Simulation summary

1. Zr2Fe2Ga in P4/mbm: r²SCAN formation energy -0.2 eV/atom
2. C<sub>11</sub>H<sub>18</sub>N<sub>4</sub>O<sub>5</sub>SZn in P-1, no. 2: r²SCAN+rVV10 electrons per atom (filled shells, C 2p) 2.8, band centre from the valence band top (filled shells, C 2p) -4.43 eV, electrons per atom (filled shells, O 2p) 5.0, band centre from the valence band top (filled shells, O 2p) -3.61 eV, electrons per atom (filled shells, S 3p) 1.2, band centre from the valence band top (filled shells, S 3p) -6.66 eV
3. C<sub>10</sub>H<sub>6</sub>CrO<sub>5</sub> in P-1, no. 2: r²SCAN+rVV10 calculated band gap 2.5 eV
4. K<sub>2</sub>Sb<sub>4</sub>S<sub>7</sub> in C2/c, no. 15: r²SCAN+rVV10 mean Bader charge (K) 0.83 e, mean Bader charge (Sb) 1.22 e, mean Bader charge (S) -0.93 e
5. LaS<sub>2</sub>Br<sub>2</sub> in C2/m, no. 12: r²SCAN+rVV10 nearest neighbours (S–S) 1.99 Å, nearest neighbours (La–Br) 2.92 Å
6. C<sub>6</sub>H<sub>18</sub>Cl<sub>3</sub>InO<sub>3</sub>S<sub>3</sub> in P-1, no. 2: HSE calculated band gap 5.5 eV
7. BaCr<sub>2</sub>P<sub>2</sub> in I4/mmm, no. 139: r²SCAN (remark: With all its spins parallel, the crystal lies 129 meV per spin above this order in r2SCAN, which is far more than in the model. So its spins don't follow the model, and none of these values can be relied on) mean spins with what they induce (Cr) 2.99 μB
8. Zn(HSeO3)2·2H2O in P21/c: r²SCAN+SOC valence spin splitting 0.00 meV, valence spin splitting coefficient α 0.00 eV Å, conduction spin splitting 0.00 meV, conduction spin splitting coefficient α 0.00 eV Å
9. La<sub>2</sub>NiRhO<sub>6</sub> in C2/m, no. 12: r²SCAN+U electrons per atom (filled shells, Rh 4d) 6.9, band centre from the Fermi level (filled shells, Rh 4d) -3.43 eV, electrons per atom (filled shells, O 2p) 4.9, band centre from the Fermi level (filled shells, O 2p) -3.30 eV
10. LiBa2PuO6 in Fm-3m: r²SCAN shifted to the HSE06 gap refractive index at long wavelengths 2.13, electronic permittivity 4.55, refractive index at 589 nm 2.22, Abbe number 15, onset of direct absorption at 1 per μm 3.36 eV, calculated onset above band gap 0.06 eV
11. TaBe3 in R-3m: r²SCAN wavelength (dip in reflectance) 430 nm, reflectance (dip in reflectance) 46 %
12. BaSr<sub>2</sub>SnSe<sub>4</sub> in Imma, no. 74: r²SCAN+rVV10 field gradient Vzz (Ba) -1.18 ×10²¹ V/m², field gradient's asymmetry (Ba) 0.99, quadrupole coupling size (Ba) 6.75 MHz, highest NQR line (Ba) 3.89 MHz, field gradient Vzz (Sn) -0.44 ×10²¹ V/m², field gradient's asymmetry (Sn) 0.57
13. TlBa<sub>2</sub>PaO<sub>6</sub> in C2/m, no. 12: r²SCAN volume 17 Å³/atom
14. C16H14N4NiO6S4 in P-1: r²SCAN+rVV10 nearest neighbours (O–H) 0.99 Å, nearest neighbours (N–H) 1.04 Å, nearest neighbours (C–H) 1.08 Å, nearest neighbours (C–O) 1.23 Å, nearest neighbours (C–N) 1.28 Å, nearest neighbours (C–C) 1.37 Å
15. CaZnAsF in P4/nmm, no. 129: r²SCAN gap slope with pressure 12.0 meV/GPa, calculated gap slope with log volume -0.78 eV, calculated least direct gap slope with log volume -0.78 eV, hydrostatic bulk modulus 65.1 GPa
16. ordered InBr<sub>0.8</sub>Cl<sub>0.2</sub> in R-3m, no. 166: r²SCAN+rVV10 band centre from the valence band top (filled shells, Cl 3p) -3.72 eV